Task: estimate the r²SCAN+D3(BJ) result for triclinic C$_{42}$F$_{28}$ [P$\bar{1}$, no. 2] (remark: doubtful).
Answer: electron band mass 9.11 mₑ